{"formula": "pair of neutral He and Mo atoms in vacuum", "case": "lowest-energy state found, with respect to the isolated atoms", "xc": "scalar-relativistic r2SCAN", "remark": "not checked against measurements", "interaction energy (0.3 Å apart) [eV]": 763.8, "interaction energy (0.35 Å apart) [eV]": 545.2, "interaction energy (0.4 Å apart) [eV]": 394.3, "interaction energy (0.45 Å apart) [eV]": 288.3, "interaction energy (0.5 Å apart) [eV]": 213.4, "interaction energy (0.6 Å apart) [eV]": 122.1}
{"formula": "pair of neutral Al and Ca atoms in vacuum", "case": "lowest-energy state found, with respect to the isolated atoms", "xc": "scalar-relativistic ωB97M-V", "remark": "not checked against measurements", "interaction energy (0.45 Å apart) [eV]": 855.7, "interaction energy (0.5 Å apart) [eV]": 632.6, "interaction energy (0.6 Å apart) [eV]": 372.5, "interaction energy (0.7 Å apart) [eV]": 239.4, "interaction energy (0.8 Å apart) [eV]": 164.7, "interaction energy (0.9 Å apart) [eV]": 116.0}
{"formula": "pair of neutral Kr and Tc atoms in vacuum", "case": "lowest-energy state found, with respect to the isolated atoms", "xc": "scalar-relativistic ωB97M-V", "remark": "not checked against measurements", "interaction energy (0.3 Å apart) [eV]": 9580.2, "interaction energy (0.35 Å apart) [eV]": 6405.6, "interaction energy (0.4 Å apart) [eV]": 4508.0, "interaction energy (0.45 Å apart) [eV]": 3257.4, "interaction energy (0.5 Å apart) [eV]": 2322.3, "interaction energy (0.6 Å apart) [eV]": 1263.8}
{"formula": "an isolated pair of neutral Kr and Re atoms", "case": "lowest electronic state found, relative to the separate atoms", "xc": "scalar-relativistic LDA", "remark": "not checked against measurements", "interaction energy (0.8 Å apart) [eV]": 561.6, "interaction energy (0.9 Å apart) [eV]": 348.6, "interaction energy (1 Å apart) [eV]": 220.1}